First-principles data

| crystal | symmetry | case | theory | remark | result |
|---|---|---|---|---|---|
| Au2InSnSb2 | R3m | - | HISS | doubtful: it relaxed to a cell whose proportions differ from the given one's by over 8% | mean density of states in a window of roughly ±0.2 eV centred on E_F 0.301 states/eV per atom |
| Ag₂CdSnS₂Se₂ | #42 | - | SevenNet-l3i5 (machine-learned potential) | - | formation energy from the elements -0.4 eV atom⁻¹ |
| PtZn₂Ge | #194 | - | HSE | - | theoretical energy band gap 0.0 eV |
| Te4Sb3AsBr4 | Cm | - | HSE06+D3(BJ) | - | CBM effective mass 0.37 m_0 |
| CsCuS | #63 | - | HSE | doubtful: two programs disagree under PBEsol | lattice parameter b 12.05 Å |
| ZrTaMo₂ | #225 | - | PET-OMAD-S (machine-learned potential) | - | atomic volume 17 A^3/atom |
| YGaH₆ | #166 | (0001) in-plane biaxial strain of -1% | r²SCAN | - | mean density of states in a window of roughly ±0.2 eV centred on E_F 0.070 states/eV per atom; E_strained − E_unstrained 0.948 meV/atom; mean in-plane stress σ_∥ (positive = tensile) -1.801 GPa |
| CaMgAl | #74 | - | HSE | - | minimum optical phonon frequency ω_min at the Γ point (imaginary modes negative) 129.1 cm^-1 |
| WTiMo₂S₈ | #187 | - | HSE06+D3(BJ) | without LO-TO splitting | highest-frequency Γ mode without LO–TO splitting 496 cm^-1 |
| ScCo2Pb | Fm-3m | - | rMS-RPBEl | - | formation energy from the elements -0.1 eV atom⁻¹ |
| PbZnSnTe₃ | #44 | - | r²SCAN | without LO-TO splitting | highest-frequency Γ mode without LO–TO splitting 130 cm^-1 |
| CoPt₇ | #139 | - | r²SCAN | - | net magnetization 0.5 μB/atom |
| CsAlF4 | P4/mmm | - | HSE | without LO-TO splitting | highest-frequency Γ mode without LO–TO splitting 685 cm^-1 |
| Pd₂CuIn | #123 | in the Ag₂CuIn lattice | r²SCAN | doubtful | average electron speed at the Fermi level 4.843 10⁵ m/s |
| half-Heusler ScAuSn | #216 | -3% strain along the [001] axis, no transverse cell relaxation | TASK | - | theoretical lowest direct bandgap 1.586 eV |
| PtZnGe₄N₄ | #132 | - | optB86b-vdW | - | theoretical energy band gap 1.6 eV |
| Rh₃Ga₂Al | #123 | in the Co₃Ga₂Al lattice | GGA-PBEsol | without LO-TO splitting | highest-frequency Γ mode without LO–TO splitting 453 cm^-1 |
| CuGa₃Sb₂Te₂ | #115 | - | HISS | doubtful | CBM effective mass 0.08 m_0 |
| ZnTe | - | under uniaxial strain of +2.4% in the [001] direction | DFT-LDA | - | E_strained − E_unstrained 2.131 meV/atom; uniaxial stress σ (positive in tension) 1.191 GPa |
| Y3Au2Ag | P4/mmm | - | r²SCAN | - | ρ_ab (phonon-limited, 300 K) 24.21 uOhm cm; ρ_c (phonon-limited, 300 K) 28.85 uOhm cm; EPC constant λ 0.490; electronic mean free path ℓ at 300 K 5.275 nm |
| In₄Ga₂Sb₃As₃ | #156 | - | GGA-PBEsol | metallic, and in good metals electrons carry most of the heat; the lattice part leaves out scattering by electrons, so may be too high | minimum optical phonon frequency ω_min at the Γ point (imaginary modes negative) 24.37 cm^-1; Tr(κ_L)/3 at 300 K 7.636 W/m-K; phonon thermal conductivity κ_ph in the plane normal to c at 300 K 8.386 W/m-K; orientation-averaged phonon thermal conductivity at 300 K for isotopically pure material 7.670 W/m-K |
| MgZn₃Se₃Te | #156 | (112̄0) in-plane biaxial strain of +0.5% | GGA-PBEsol | - | minimum optical phonon frequency ω_min at the Γ point (imaginary modes negative) 37.52 cm^-1 |
| Mg₂ZnO₃ | #63 | - | PBE0 | - | theoretical lowest direct bandgap 5.194 eV |
| Mg₆InSn | #123 | - | TPSS | - | formation energy from the elements -0.1 eV atom⁻¹ |